Computed values

With BEEF-vdW, we obtain for triclinic PSe2S3F (P1, No. 1) (remark: doubtful: it relaxed to a cell whose proportions differ from the given one's by over 8%) an electron effective mass of 1.11 m₀.